Calculated properties

crystal	method	remark	result
Fm-3m Ag(110)/P-4m2 HgCdTe2(100) [zincblende (110)], coincidence cell 2	r2SCAN+rVV10	this method failed a lab check: work of separation	work of separation per unit area 1.05 J/m²
Fm-3m ZrO2(111) on C2/m As2Te3(001)	r2SCAN+rVV10	-	work of separation per unit area 0.297 J/m²; d_min (film–substrate) 2.74 Å; interfacial dipole 0.133 eV
F-43m AlP(110)/Cmcm AgCuS(010) interface	r2SCAN+rVV10 with HSE06 band edges	-	valence band discontinuity ΔEv (positive if higher in AlP) -1.08 eV; conduction band discontinuity ΔEc (positive if higher in AlP) 0.0614 eV
monolayer GaSe in contact with Au(100)	r2SCAN+rVV10 with HSE06 band edges	this method failed a lab check: a barrier's change between two contacts, against spectra	electron injection barrier 0.979 eV; hole injection barrier 2.01 eV
I4/mmm MoSi2(001)/I-42d AgGaS2(110)	r2SCAN+rVV10	this method failed a lab check: work of separation	work of separation per unit area 1.30 J/m²
P21/m TaSe3(10-1)/Fm-3m Ir(111)	r2SCAN+rVV10	-	work of separation per unit area 1.07 J/m²; d_min (film–substrate) 2.35 Å; ΔΦ (TaSe3 relative to Ir) -0.363 eV
Fm-3m K2SnCl6(110)/F-43m TiPtGe(110) interface	r2SCAN+rVV10 with HSE06 band edges	-	valence band discontinuity ΔEv (positive if higher in K2SnCl6) -3.08 eV; conduction band discontinuity ΔEc (positive if higher in K2SnCl6) -0.887 eV
PtS2/TiNBr bilayer	r2SCAN+rVV10	-	areal binding energy 12.0 meV/Å²; van der Waals gap 3.44 Å; interfacial dipole 0.0446 eV
CdBr2/MoSTe bilayer	HSE06 with r2SCAN's spin-orbit shift	-	calculated energy gap of MoSTe 1.49 eV; calculated energy gap of CdBr2 4.38 eV
P4/nmm CaHBr(001) on I-4 Cu2ZnSnS4(001), fit 2	r2SCAN+rVV10	-	work of separation per unit area 0.358 J/m²; d_min (film–substrate) 2.93 Å; interfacial dipole -0.479 eV
Pm-3m Ti3InN(100)/I-4 Ni3P(110)	r2SCAN+rVV10	-	work of separation per unit area 3.69 J/m²; d_min (film–substrate) 1.98 Å; ΔΦ (Ti3InN relative to Ni3P) -1.17 eV
TiTl on a-SiO2	r2SCAN with HSE06 band edges	a learned potential made the glass; doubtful	hole injection barrier 5.28 eV
Pnma PtSi(011)/Cm ScAl3N4(010) [wurtzite (11-20)]	r2SCAN+rVV10	this method failed a lab check: work of separation	work of separation per unit area 2.18 J/m²
Cmc21 K2Se3(010) on Fm-3m NaCl(100)	r2SCAN+rVV10	-	work of separation per unit area 0.318 J/m²; d_min (film–substrate) 2.99 Å; interfacial dipole -0.636 eV
Cu(111)/CdF2(110) interface	r2SCAN+rVV10	this method failed a lab check: a work of adhesion's change between two substrates	interface separation energy 1.07 J/m²; adhesion work (no more than twice the surface energy of the metal) 1.07 J/m²; θc 115 °
Fd-3m Si(100)/I-4 ZnIn2Se4(100)	r2SCAN+rVV10	-	work of separation per unit area 1.49 J/m²; d_min (film–substrate) 2.29 Å; interfacial dipole -0.825 eV